Simulation summary

Q: What does r2SCAN give for LiZr$_{2}$N$_{3}$ (Immm)?
A: The number of electrons in occupied 4d states per Zr atom is 2.1, the normalized first moment of the occupied Zr 4d projected density of states about the VBM is -3.12 eV, the number of electrons in occupied 2p states per N atom is 4.2 and the normalized first moment of the occupied N 2p projected density of states about the VBM is -2.46 eV.

Q: What does r2SCAN give for CoMn$_{3}$N$_{4}$ (I-42m)?
A: The number of electrons in occupied 3d states per Co atom is 7.3, the normalized first moment of the occupied Co 3d projected density of states about E$_{F}$ is -3.10 eV, the number of electrons in occupied 3d states per Mn atom is 5.2, the normalized first moment of the occupied Mn 3d projected density of states about E$_{F}$ is -3.80 eV, the number of electrons in occupied 2p states per N atom is 4.3 and the normalized first moment of the occupied N 2p projected density of states about E$_{F}$ is -5.07 eV.

Q: What does r2SCAN give for CoNiAs (Amm2)?
A: The number of electrons in occupied 4p states per As atom is 3.9 and the normalized first moment of the occupied As 4p projected density of states about E$_{F}$ is -5.38 eV.

Task: estimate the r2SCAN result for Au$_{2}$Zn$_{8}$In (C2/m).
Answer: number of electrons in occupied 5p states per In atom 3.1 and normalized first moment of the occupied In 5p projected density of states about E$_{F}$ -3.60 eV

Task: estimate the r2SCAN+U result for SrMo(PO$_{4}$)$_{2}$ (P-1).
Answer: number of electrons in occupied 4d states per Mo atom 3.7, normalized first moment of the occupied Mo 4d projected density of states about the VBM -3.41 eV, number of electrons in occupied 3p states per P atom 1.0, normalized first moment of the occupied P 3p projected density of states about the VBM -5.49 eV, number of electrons in occupied 2p states per O atom 5.0 and normalized first moment of the occupied O 2p projected density of states about the VBM -3.31 eV

Task: estimate the r2SCAN result for Ti$_{2}$NbPtN (P4/mmm).
Answer: number of electrons in occupied 2p states per N atom 4.1 and normalized first moment of the occupied N 2p projected density of states about E$_{F}$ -5.78 eV

Task: estimate the r2SCAN result for Fe$_{2}$MnGa (P4/mmm).
Answer: number of electrons in occupied 3d states per Fe atom 6.8, normalized first moment of the occupied Fe 3d projected density of states about E$_{F}$ -2.46 eV, number of electrons in occupied 3d states per Mn atom 5.8, normalized first moment of the occupied Mn 3d projected density of states about E$_{F}$ -2.31 eV, number of electrons in occupied 4s states per Ga atom 1.3 and normalized first moment of the occupied Ga 4s projected density of states about E$_{F}$ -7.42 eV

Task: estimate the r2SCAN result for AlGeF$_{5}$ (Immm).
Answer: number of electrons in occupied 3p states per Al atom 0.5, normalized first moment of the occupied Al 3p projected density of states about the VBM -5.17 eV, number of electrons in occupied 4s states per Ge atom 1.9, normalized first moment of the occupied Ge 4s projected density of states about the VBM -4.02 eV, number of electrons in occupied 4p states per Ge atom 0.7 and normalized first moment of the occupied Ge 4p projected density of states about the VBM -4.92 eV

Task: estimate the r2SCAN result for Rh$_{5}$ZnIn$_{4}$ (P4/mmm).
Answer: number of electrons in occupied 5p states per In atom 2.0 and normalized first moment of the occupied In 5p projected density of states about E$_{F}$ -4.27 eV

Task: estimate the r2SCAN result for FrCm(SO$_{4}$)$_{2}$ (P-3).
Answer: Cm 6d PDOS per atom integrated over occupied states 1.1, centroid of the occupied Cm 6d PDOS (VBM set to zero) -4.61 eV, Cm 5f PDOS per atom integrated over occupied states 7.1, centroid of the occupied Cm 5f PDOS (VBM set to zero) -0.73 eV, number of electrons in occupied 3p states per S atom 1.2 and normalized first moment of the occupied S 3p projected density of states about the VBM -6.39 eV

Task: estimate the r2SCAN+U+rVV10 result for LiTlCuBr4 (P-1).
Answer: number of electrons in occupied 6s states per Tl atom 2.0, normalized first moment of the occupied Tl 6s projected density of states about the VBM -3.39 eV, number of electrons in occupied 6p states per Tl atom 0.8, number of electrons in occupied 3d states per Cu atom 9.5, normalized first moment of the occupied Cu 3d projected density of states about the VBM -3.35 eV and number of electrons in occupied 4p states per Br atom 5.5

Task: estimate the r2SCAN result for Hf$_{6}$PdSn$_{2}$ (P-62m).
Answer: number of electrons in occupied 5p states per Sn atom 3.0 and normalized first moment of the occupied Sn 5p projected density of states about E$_{F}$ -3.08 eV